According to hybrid DFT (HSE06), CuIn2GeO6 (space group P1) has a largest sphere-integrated Cu moment magnitude of 0.76 μ_B.